harmonic transition-state theory on optB88-vdW//rev-vdW-DF2 run on formation of cyclo[CH2CH2CHCHCH]* and H* from cyclo[CH2CH2CH2CHCH]* on the Ru(10-15) facet (remark: the same calculation in rev-vdW-DF2 missed its lab check on barriers) finished: log₁₀ of the forward rate constant k_f (s⁻¹) at 200 °C = 12.1, log₁₀ of the forward rate constant k_f (s⁻¹) at 300 °C = 12.4, log₁₀ of the forward rate constant k_f (s⁻¹) at 400 °C = 12.5, log10 k_b (s⁻¹ per site, unit coverages) at 300 °C = 6.9, log10 of the reactive uptake coefficient per gas-surface collision at T = 300 °C = 0.0